Computed values

r²SCAN gives Cu3Si in Fm-3m (on the lattice of Fe3Si) a density of states N(E) averaged over approximately E_F ± 0.2 eV of 0.204 states/eV per atom, an average Fermi velocity of 11.66 10⁵ m/s, a C11 of 208.1 GPa, a C12 of 209.2 GPa and a C44 of 127.4 GPa.
TPSS gives Ta4Ti3 in P6/mmm a density of states N(E) averaged over approximately E_F ± 0.2 eV of 1.707 states/eV per atom.
WC gives the Pt-Pd-Ga compound Pt4Pd4Ga in I4/mmm a density of states N(E) averaged over approximately E_F ± 0.2 eV of 1.027 states/eV per atom.
SCAN gives the Ag-Cu-Au-In compound AgCu3Au3In in P-6m2 (at 9 GPa) a density of states N(E) averaged over approximately E_F ± 0.2 eV of 0.223 states/eV per atom.
mBEEF gives the Y-Ni-Al compound YNiAl2 in Cmcm a density of states N(E) averaged over approximately E_F ± 0.2 eV of 0.426 states/eV per atom.
TASK gives AgInSTe in R3m a density of states N(E) averaged over approximately E_F ± 0.2 eV of 0.248 states/eV per atom.
r²SCAN gives Au8In in I4/mmm (-2.25% uniaxial strain along [110], other dimensions held) (remark: doubtful) a density of states N(E) averaged over approximately E_F ± 0.2 eV of 0.302 states/eV per atom.
r²SCAN gives Sc4InSnC2 in P-6m2 (on the lattice of Ti4InSnC2) a density of states N(E) averaged over approximately E_F ± 0.2 eV of 0.272 states/eV per atom, a modulus of rigidity (Hill average) of 94.86 GPa, a VRH Young's modulus of 247.1 GPa, a C11 of 313.5 GPa, a C12 of 166.2 GPa and a C13 of 132.4 GPa.
r²SCAN predicts that strontium iridium copper antimonide (Sr2Ir4CuSb3) in P-4m2 has a density of states N(E) averaged over approximately E_F ± 0.2 eV of 0.507 states/eV per atom.
OFR2 gives NbCo2NiSi5 in P3m1 a density of states N(E) averaged over approximately E_F ± 0.2 eV of 0.233 states/eV per atom.
r²SCAN predicts that TaW2Ti4Cr2 in C2/m has a density of states N(E) averaged over approximately E_F ± 0.2 eV of 1.185 states/eV per atom.
WC gives In4Co in Ibam a density of states N(E) averaged over approximately E_F ± 0.2 eV of 0.479 states/eV per atom.
PBEsol gives the Ti-Pt compound Ti3Pt4 in I4/mmm a density of states N(E) averaged over approximately E_F ± 0.2 eV of 0.783 states/eV per atom.
rVV10 gives niobium tin platinum selenide (NbSnPtSe6) in R3 (on the lattice of NbSnPtS6) a density of states N(E) averaged over approximately E_F ± 0.2 eV of 0.502 states/eV per atom.
r²SCAN predicts that In5N2Sb3 in Imm2 (on the lattice of In5N2As3) has a density of states N(E) averaged over approximately E_F ± 0.2 eV of 0.087 states/eV per atom.
PBEsol predicts that the Cd-Zr-Cu compound CdZrCu4 in F-43m has a density of states N(E) averaged over approximately E_F ± 0.2 eV of 0.229 states/eV per atom.
r2SCAN+rVV10 gives the Sr-Ag-Al compound SrAg3Al2 in P6/mmm (+3% uniaxial strain along [0001]) a density of states N(E) averaged over approximately E_F ± 0.2 eV of 0.426 states/eV per atom and a longitudinal stress in uniaxial tension (+) or compression (−) of 3.023 GPa.
PBEsol+SOC gives the Fe-Co-Ga compound FeCoGa in I4mm a density of states N(E) averaged over approximately E_F ± 0.2 eV of 0.702 states/eV per atom, a maximum local spin moment of 2.216 Bohr magnetons and a magnitude of the largest atomic orbital magnetic moment of 0.054 Bohr magnetons.
r2SCAN+D3(BJ) predicts that the Au-Al compound Au6Al in R-3 (at 20 GPa) has a density of states N(E) averaged over approximately E_F ± 0.2 eV of 0.272 states/eV per atom.
HSE06 gives the Pt-Ag compound Pt8Ag in I4/mmm a density of states N(E) averaged over approximately E_F ± 0.2 eV of 0.883 states/eV per atom.
PBEsol gives PbBaNCl in Pmm2 (at 1.5 GPa) a density of states N(E) averaged over approximately E_F ± 0.2 eV of 0.253 states/eV per atom and an average Fermi velocity of 4.272 10⁵ m/s.
HSE06 predicts that rubidium ruthenium sulfide (RbRuS2) in C2/c (at 1.5 GPa) (remark: doubtful: the average over energy may be far from the value at the Fermi level itself, and can even change the other way) has a density of states N(E) averaged over approximately E_F ± 0.2 eV of 0.175 states/eV per atom.
LAK gives Hf3S4SeTe in P3m1 (+0.8% biaxial strain in the (0001) plane) a density of states N(E) averaged over approximately E_F ± 0.2 eV of 0.195 states/eV per atom.
r2SCAN+SOC gives the Cr-Rh compound CrRh in Pmma a density of states N(E) averaged over approximately E_F ± 0.2 eV of 1.018 states/eV per atom.